Calculated properties

Compound, Symmetry, Functional, Formation energy from the elements [eV/atom]
TaCu3TeSe2S, Cm, HSE06+D3, -0.50
intermetallic MnPt5In, P4/mmm, r²SCAN, -0.41